Simulation summary

(101)-oriented α-cristobalite SiO2 with surface concentrations of 2.4 × 10¹⁴ OSi(CH3)3/cm² and 2.4 × 10¹⁴ OH/cm², C atom (in a molecule with no bond to the surface; bonded to 3 H and C; one of 2 alike) of intact adsorbed 3-hexyne, 0.61 nm⁻² coverage by r²SCAN ΔSCF on r²SCAN+rVV10 geometries (remark: not checked against measurements; one of several forms of this termination; at best metastable, as a reacted form is lower) => core-level C 1s binding-energy shift (relative to C bonded to 3 H and C in gaseous hexyne) -1.08 eV, initial-state part of the C 1s shift (relative to C bonded to 3 H and C in gaseous hexyne) -0.09 eV, final-state (screening) part of the C 1s shift (relative to C bonded to 3 H and C in gaseous hexyne) -0.99 eV